Computed values

| Formula | Space group | Theory | Shear modulus [GPa] | Young's modulus [GPa] |
|---|---|---|---|---|
| CaCrTeO6 | P-31c | r2SCAN+rVV10 | 57 | 147 |
| cubic perovskite RbPaO3 | - | r²SCAN | 71 | 183 |
| Ca2ZnP2 | Cmc2_1 | r²SCAN | 38 | 94 |
| K2SnCl6 | P2_1/c | r²SCAN | 5 | 13 |
| CuHf6N4 | Cmcm | r²SCAN | 134 | 336 |
| Cu7Ag2 | I4/mmm | LDA | 38 | 105 |
| ZrNi2Si2 | I4/mmm | r²SCAN | 90 | 231 |
| Cs2PbNb6Cl18 | R-3 | r2SCAN+rVV10 | 14 | 36 |
| ZrTi2 | P6/mmm | LDA | 43 | 115 |
| Sc2AlSi | Amm2 | r²SCAN | 59 | 145 |
| PdSn3 | Cmce | r²SCAN | 31 | 81 |
| Ni6O7 | P-1 | r²SCAN | 89 | 229 |
| Mo5Ge3 | I4/mcm | r²SCAN | 106 | 276 |
| YPt3Ge | P4mm | r2SCAN+rVV10 | 56 | 147 |
| BaRu2Ga2B | P4/mmm | r²SCAN | 72 | 171 |
| Co3Ta4Se12 | P-1 | r2SCAN+rVV10 | 20 | 51 |
| MgGa2SiAs4 | I-42m | r2SCAN+rVV10 | 39 | 99 |
| Zr4BN3 | Cmmm | r²SCAN | 163 | 397 |
| Mg2BN2Br | C2/c | r²SCAN | 31 | 82 |
| ordered MgSe0.75S0.25 | Pmm2 | r2SCAN+rVV10 | 18 | 49 |
| Ba5Ag6 | Cmmm | r²SCAN | 12 | 30 |
| Ti6CN5 | C2/m | r²SCAN | 205 | 496 |
| Ca2Ag3In5 | Cmc2_1 | r²SCAN | 18 | 48 |
| Ag2CdSiTeSe3 | Cm | r2SCAN+rVV10 | 13 | 37 |
| Sr3Ni4As4 | Immm | r²SCAN | 41 | 106 |
| La3Ni2Sn3 | Cmcm | r²SCAN | 33 | 86 |
| HfZr7O16 | P1 | r²SCAN | 108 | 277 |
| CaCuGe | P-6m2 | r²SCAN | 31 | 80 |
| Zr36Ge17SbN18 | P-6m2 | r²SCAN | 78 | 202 |
| Mn5Fe | Cmmm | r²SCAN | 53 | 133 |
| Nd2Mn4Ir13 | R3m | r²SCAN | 101 | 263 |
| Ag2HgGeTe3S | Cm | r2SCAN+rVV10 | 12 | 32 |